Computed values

When the reaction F* + H* → HF(g) (recombinative desorption) at facing atoms of two dimer rows (Si-F and Ge-H) on otherwise clean silicon (001)-(2×1) surface (2.36 nm² supercell) is calculated with r2SCAN+rVV10 (remark: this method missed its lab check on barriers; a bare dimer is flat rather than buckled in some state; a spin crossing wasn't calculated; a state with two lone dangling bonds may have a lower, spin-polarized form), the activation energy is 2.99 eV and the ΔE‡_rev (adsorbed products) is 0.44 eV.
We ran rev-vdW-DF2//r2SCAN+rVV10 on the reaction O-H* + O-P(NMe2)2* → (O)2P(NMe2)* + HNMe2 (later ligand exchange; following O-H* + P(NMe2)3 → O-P(NMe2)2* + HNMe2; the grafted P is bonded to one O of the surface) on non-crystalline SiO2 bearing 4.1 surface OH groups per nm² (cell area 1.45 nm²) (remark: r2SCAN+rVV10 missed its lab check on barriers; a lower path may exist; one patch of a glass that a learned potential made) and found that its activation energy is 1.02 eV and its ΔE‡_rev (adsorbed products → TS) is 1.45 eV.
We ran r2SCAN+rVV10 on the etch step *AlCl + HCl(g) → *AlCl-Cl + H (on 1 N), where Cl is shared with Al (HCl splitting its H-Cl bond; once the site has reacted with 1 HCl) on clean AlN(10-10) surface (cell area 0.93 nm²) (remark: not checked against measurements; a barrierless path may exist; a higher saddle may lie on the way; the molecule first splits at other atoms; the saddle covers only a later part of the step) and found that its activation energy relative to the start of the reaction path is 0.34 eV and its E(TS) − E(separated reactants) is -2.89 eV.
We ran HSE06-D3(BJ)//r2SCAN+rVV10 with a ωB97M-V cluster correction on the etch step (*Si)(*SiH)2SiH + NF2(g) → (*Si)(*SiH)2Si• + NHF2(g) (NF2• taking H) on H-terminated Si(110) (one H per surface Si atom) (cell area 1.25 nm²) (remark: r2SCAN+rVV10 missed its lab check on barriers; semilocal DFT tends to lower or remove radicals' barriers) and found that its activation energy from the adsorbed state is 0.68 eV, its E(TS) − E(separated reactants) is 0.57 eV, its ΔE‡_rev (adsorbed products → TS) is 0.61 eV and its effective barrier (largest energy rise from an earlier to a later state along the pathway, including desorption) is 0.68 eV.